Simulation summary

Q: What does transition-state theory on r2SCAN+rVV10 with PBEsol's prefactor give for a single Rh adatom at a B-type step on Rh(111) with 50% In in the edge row, at every other site (remark: this method missed its lab check on barriers; the adatom is metastable, as it's lower once it enters or rearranges the surface; the slab's magnetism may be an artefact; the added element's arrangement is assumed)?
A: The rate per path of hopping along the step's foot (25 °C) is 2.7 s⁻¹, the rate per path of hopping along the step's foot (100 °C) is 660 s⁻¹, the rate per path of hopping along the step's foot (250 °C) is 360000 s⁻¹ and the rate per path of hopping along the step's foot (400 °C) is 1.2e+07 s⁻¹.

Task: estimate the transition-state theory on RPBE with r2SCAN+rVV10's prefactor result for a single Mo adatom at an A step (with a square microfacet) of Cu(111) (remark: the same calculation in r2SCAN+rVV10 missed its lab check on barriers; the adatom is metastable, as it's lower once it enters or rearranges the surface).
Answer: rate per path of hopping along the step's foot (25 °C) 8.9e+07 s⁻¹, rate per path of hopping along the step's foot (100 °C) 7e+08 s⁻¹, rate per path of hopping along the step's foot (250 °C) 7.2e+09 s⁻¹ and rate per path of hopping along the step's foot (400 °C) 2.7e+10 s⁻¹

Q: What does transition-state theory on r2SCAN+rVV10 give for Rh/Ir(100), single adatom at a close-packed step (remark: this method missed its lab check on barriers)?
A: The rate per path of hopping along the step's foot (25 °C) is 0.0014 s⁻¹, the rate per path of hopping along the step's foot (100 °C) is 2.0 s⁻¹, the rate per path of hopping along the step's foot (250 °C) is 7300 s⁻¹ and the rate per path of hopping along the step's foot (400 °C) is 690000 s⁻¹.

Q: What does transition-state theory on r2SCAN+rVV10 give for an isolated Mo adatom at an Bi-alloyed close-packed step edge on Mo(110) (Bi in alternate edge sites) (remark: this method missed its lab check on barriers; the adatom is metastable, as it's lower once it enters or rearranges the surface; the slab's magnetism may be an artefact; the added element's arrangement is assumed)?
A: The rate per path of hopping along the step's foot (25 °C) is 0.24 s⁻¹, the rate per path of hopping along the step's foot (100 °C) is 93 s⁻¹, the rate per path of hopping along the step's foot (250 °C) is 83000 s⁻¹ and the rate per path of hopping along the step's foot (400 °C) is 3.6e+06 s⁻¹.

Task: estimate the transition-state theory on r2SCAN+rVV10 with PBEsol's prefactor result for a single Ru adatom at a square-microfaceted A step of Ru(0001) whose edge has Zn in every third site (remark: this method missed its lab check on barriers; the adatom is metastable, as it's lower once it enters or rearranges the surface; the slab's magnetism may be an artefact; the added element's arrangement is assumed).
Answer: rate per path of hopping along the step's foot (25 °C) 6.6e-11 s⁻¹, rate per path of hopping along the step's foot (100 °C) 3e-06 s⁻¹, rate per path of hopping along the step's foot (250 °C) 0.60 s⁻¹ and rate per path of hopping along the step's foot (400 °C) 530 s⁻¹